First-principles data

r²SCAN predicts that the (10-12) face of NiAs-type manganese antimonide in P63/mmc, no. 194 has an E_vac − EF of 4.4 eV. r2SCAN+rVV10 gives AlCdSbTe in Pmn21, no. 31 a total magnetic moment per atom of 0.0 Bohr magnetons per atom. r2SCAN+U predicts that the (12-1) face of CrCaRaF7 in P21/c, no. 14 (ISPIN = 1) has an E_vac − E_VBM of 6.4 eV. r2SCANh predicts that SnTi2O6 in P42/mnm, no. 136 has an electronic part of the relative permittivity (εel) of 5.39, a lowest zone-centre optical mode frequency of -53 1/cm and a highest zone-centre phonon wavenumber with the longitudinal-optical (LO) correction of 811 1/cm. r²SCAN predicts that Ho10Pb4C3 in I4/mmm has a ρ of 10.15 g/cm³, an energy relative to competing phases of -1 meV atom⁻¹ and a Fermi-level density of states of 0.35 per eV per atom. r2SCAN+rVV10 predicts that the (110) face of ZnHf in Pm-3m, no. 221 has an E_vac − EF of 4.4 eV. r2SCANh predicts that chalcopyrite SnMgAs2 in I-42d, no. 122 has a mean atomic volume of 27 Å3/atom. r2SCAN+rVV10 predicts that the (01-15) face of CdHgTeSe in R3m, no. 160 has a surface formation energy of 0.4 J/m^2. r²SCAN gives Mg2SnGeAs4 in I-4 a κL along a at room temperature (BTE, r2SCAN) of 13.27 W m-1 K-1, a r2SCAN lattice thermal conductivity κL in the b direction at room temperature from the phonon Boltzmann equation of 13.27 W m-1 K-1, a κL along c at room temperature (r2SCAN-BTE) of 13.97 W m-1 K-1, a cutoff MFP giving half of the total lattice thermal conductivity at room temperature by the BTE with the r2SCAN meta-GGA of 208.3 nm, an isotropic average of the lattice thermal conductivity tensor at room temperature without isotopic disorder (phonon Boltzmann equation, r2SCAN meta-GGA) of 13.82 W m-1 K-1 and a four-phonon scattering rate of heat-carrying phonons normalized to their total rate at room temperature (Boltzmann equation, r2SCAN functional) of 9.0 %. GGA-PBEsol gives SrHf3N4 in P63/mmc a ρ of 11.23 g/cm³, an energy relative to competing phases of 7 meV atom⁻¹ and a Fermi-level density of states of 0.20 per eV per atom. r2SCAN+rVV10 predicts that the (113) surface of Pt4Si in P4/nmm has a surface formation energy of 2.0 J/m^2. r²SCAN gives Ce3GeTe2 in C2/m, no. 12 (remark: the magnetic order is undecided) a total magnetic moment per atom of 0.2 Bohr magnetons per atom. HSE predicts that Bi2O5S in P1, no. 1 has a calculated electronic band gap of 3.2 eV. r²SCAN gives CrTi4Ge3 in P-31m, no. 162 a ρ of 6.24 g/cm³, an energy relative to competing phases of 23 meV atom⁻¹, a cohesion energy of 4.86 eV per atom and a Fermi-level density of states of 0.49 per eV per atom. r²SCAN predicts that the (021) surface of Ti4Ir3 in P-1 has an E_vac − EF of 4.3 eV. Boltzmann equation in r2SCAN predicts that Zn7MgO8 in P3m1, no. 156 (temperature: 300) has an average lattice thermal conductivity at room temperature from the Boltzmann transport equation with r2SCAN of 28.81 W m-1 K-1, a r2SCAN phonon thermal conductivity κph in the direction of poorest heat conduction at room temperature of 27.1 W m-1 K-1, a ratio of maximum to minimum directional lattice thermal conductivity at room temperature from the Boltzmann transport equation with the r2SCAN functional of 1.18 and an average relative linewidth ⟨Γ/ω⟩ at room temperature from the r2SCAN phonon Boltzmann equation of 0.90 %.